DFT results

1. cubic Al₃Sc (Pm-3m), random substitution of scandium by titanium, 5.8 defects per 100 lattice sites, i.e. 23% of the Sc sublattice: GGA-PBEsol minimum interatomic distance r_min for Ti-Ti pairs 4.02 Å, minimum Ti–Sc nearest-neighbor distance 4.01 Å, minimum Ti–Al nearest-neighbor distance 2.80 Å, minimum interatomic distance r_min for Sc-Sc pairs 3.99 Å, minimum Sc–Al nearest-neighbor distance 2.83 Å, minimum interatomic distance r_min for Al-Al pairs 2.78 Å